First-principles data

Al1 Ca1 Cu2 [R3m, no. 160], (112̄0) surface, d_slab = 8.3 Å by HSE12s (remark: doubtful: it includes the strain energy of another functional's geometry) → surface energy 1.04 J/m²
Mg1 O16 W4 Zn3 [C2, no. 5] by HSE06 → density 7.577 g/cm³, mean distance to the nearest neighbour 1.869 Å, lattice constant a 9.403 Å, lattice constant b 11.46 Å, lattice constant c 6.768 Å, β of the conventional cell 133.3 °
Ga2 Mo1 Ti2 [P4/mbm, no. 127], Zn at the Ga position, substituted fraction x = 1/12 by r2SCAN+rVV10 → substitution energy 1.15 eV
Ru2CoNi [R-3m], (11-20) surface, 3.9 Å film by MACE-MPA-0 (machine-learned potential) → surface energy 2.44 J/m²
Pd3 Pt1 [P6̄m2, no. 187] by TASK → density of states within about 0.2 eV of the Fermi level 1.885 states/eV per atom, mean Fermi velocity 2.735 10⁵ m/s
rhombohedral Ba₂BiTaO₆, Ru at the Ta position, substituted fraction x = 1/4 by LDA → net spin moment of the cell 3 μB, largest spin moment on one atom 1.859 μB
Cu1 Sc1 Se4 Zr1 [Imma, no. 74], Ti at the Sc position, substituted fraction x = 1/4 by HSE06 (remark: doubtful: a hybrid seldom loses a moment, so this one has probably kept a false state from its start) → computed widest gap near the Fermi level 0.258 eV, computed gap between filled and empty levels 0.000 eV, net spin moment of the cell 0.000 μB, largest spin moment on one atom 0.000 μB
Ca3Gd4O9 [R3], Bi substituting for Ca (site 3 of 3), 1 in 6 by HSE06 (remark: doubtful: it includes the strain energy of another functional's geometry) → substitution energy 5.16 eV